Calculated properties

* HfPdCu in P4/mmm: vdW-DF-C09 DOS near E_F (about ±0.2 eV) 0.474 states/eV per atom
* AlCo2Ge in P4/mmm, No. 123, neutral vacancy on the aluminum sublattice, supercell size: 32 atoms, reference: pure elements: DFT-LDA (remark: doubtful: it includes the strain energy of another functional's geometry) defect formation enthalpy ΔH_f 2.0 eV
* Cd4SSe2Te in I-42m, No. 121: DFT (PBEsol) average volume per atom 29 Å3/atom
* Bi3AsTe3 in P21/m, (010) surface, 4.3 Å film: hybrid DFT (HSE06) E_vac − E_VBM 5.0 eV